compound; space group; system; functional; remark; result
barium scandium oxide Ba₃Sc₄O₉; R3̄m, no. 166; -; r2SCAN; -; net magnetic moment 0.00 μB per atom
Rb2CaHf11N16; C2/m; -; r2SCAN; -; volume 15.1 Å³ per atom
LiPaO3; I41/amd; -; r²SCAN+rVV10; -; "density 8.45 g/cm³; energy above competing phases -34 meV/atom; cohesive energy 6.85 eV/atom"
Ca-Mg compound Ca₃Mg; Pm3̄m, no. 221; (110) facet; PBE; -; work function 2.57 eV
Zr2Rh; I4/mcm; -; PBE; -; volume 20.0 Å³ per atom
(001) Ca₅HO₄ surface; I4/m, no. 87; -; r²SCAN+rVV10; -; work function 3.34 eV
GaMgIO₆; P312, no. 149; -; r²SCAN+rVV10; -; formation energy -1.39 eV per atom
potassium magnesium bromide K₂MgBr₄; I4/mmm, no. 139; -; HSE06; -; theoretical band gap 4.94 eV
CdI; C2/m; (112) surface; r²SCAN+D4; -; surface energy 0.18 J/m²
Na4SiO4; Cmcm; -; r2SCAN; -; net magnetic moment 0.00 μB per atom
WSe2 with 10% MoSe2, doped with 10^20.6 cm⁻³ Nb, grown at 1100 °C with anion share 0.6; -; -; VASP (PBEsol with hybrid band edges); an upper limit; log10 of the compensating charge per cm³ 12
defect chalcopyrite Ga₂ZnSe₄; -; -; HSE06+D3; -; net magnetic moment 0.00 μB per atom
BAs (dopant: Be, doping density: 10^19.25/cm³, growth: 900 °C at anion share 1); -; -; VASP (PBEsol with hybrid band edges); -; "log10 of the holes per cm³ 19.25; acceptor level 0.0474 eV; supersaturation 0.0137 eV"
Ba-Hf-Pd compound BaHf₂Pd₂; I4/mmm, no. 139; (001) facet; r2SCAN; -; work function 2.15 eV
InLiGeO₄; P4₁22, no. 91; -; r²SCAN+rVV10, averaged at 300 K; -; mean hole mass 4.48 mₑ
Li8HgCd3Cl16; P2/m; (011) surface; band alignment in G0W0 (on r²SCAN's bands); -; "ionisation energy by G0W0 8.62 eV; electron affinity by G0W0 at the most stable face 3.19 eV"
TlBO₃; R3̄c, no. 167; -; r²SCAN+rVV10; -; formation energy -1.75 eV per atom
La₂PI₂; P3̄m1, no. 164; -; vdW-DF-cx; -; "density 5.43 g/cm³; energy above competing phases -46 meV/atom; states at Fermi level 0.37 per eV per atom"
palladium gallium phosphide Pd₆Ga₂P; P6̄2m, no. 189; (112̄1) facet; RPBE; -; "adsorption energy of C by RPBE 3.08 eV; adsorption energy of CH3 by RPBE 0.79 eV; adsorption energy of C less that of CH3 by RPBE 2.29 eV"
neutral VV center in 3C-SiC with Ge at the side site and Sn at the back site under (+2, +2, −2)% strain; -; -; our DFT code (PBE, 216 sites); -; "zero-field splitting D 771.8 MHz; contact coupling a of ¹³C at C1 83.3 MHz; dipolar coupling b of ¹³C at C1 19.5 MHz"
Ir-In-Ga compound Ir₅In₂Ga₄; I4/mmm, no. 139; (001) facet; r2SCAN; -; surface energy 0.51 J/m²
sodium magnesium vanadium oxide NaMgVO₄; Pnma, no. 62; -; r2SCAN; -; formation energy -2.67 eV per atom
chromium vanadium oxide CrVO₅; Pmn2₁, no. 31; -; r²SCAN+U; -; formation energy -2.00 eV per atom
Ba2PtAg; P21/m; (10-2) surface; r2SCAN; -; surface energy 0.43 J/m²